Q: What does DFT-PBEsol give for Ba3Pd2Cu2(010) surface (space group C2/m) (10.9 Å film)?
A: The DOS near EF (about ±0.2 eV) is 0.531 states/eV per atom.

Q: What does r²SCAN+SOC give for Ta at the Ti position in L12 TiIr3 (1 in 8)?
A: The DOS near EF (about ±0.4 eV) is 0.647 states/eV per atom.